[r2SCAN+rVV10] substrate-free Hf0.5Zr0.5O2 film 6 cation layers thick, cut parallel to the (-111) plane of the monoclinic P21/c crystal, Hf–Zr alternating planes, no adsorbates, 1 Ba_Hf + 1 V_O / 44 Å², dopants in the outermost cation layer (remark: not checked against measurements): mean effective coordination number of Ba = 4.9, mean bond length of Ba = 2.577 Å, mean Bader charge of Ba = 1.61 e, shortest distance from Ba to O vacancy = 1.76 Å, mean change in the bond vectors far from the dopants = 0.00 Å